Simulation summary

[r²SCAN+rVV10] BaGe₃(20-21) [P6₃/mmc]: surface energy γ = 0.6 J m-2
[DD-r²SCANH with spin-orbit coupling] PbTiI₆ [P-3m1]: calculated Eg = 3.1 eV
[r²SCAN+rVV10] BaPd [Fm-3m]: net magnetization = 0.0 μB/atom
[DFT (r2SCAN)] CoV3N4 [P63/mmc], (10-10) surface: surface energy γ = 2.8 J m-2
[DFT (r2SCAN)] PrNb₃O₉ [Pna2₁] (remark: 4f moments left out): net magnetization = 0.0 μB/atom
[DFT (r2SCAN)] Ba₃Ta₃O₁₀ [Cmcm]: ΔHf = -3.3 eV atom⁻¹
[DFT (r2SCAN)] hcp Cu(10-10): surface energy γ = 1.6 J m-2 [experiment: Cu (Fm-3m): mean surface energy = 1.78 J/m²]
[hybrid DFT (HSE06)] LiCd2AlTe4 [Pmn21]: calculated Eg = 2.5 eV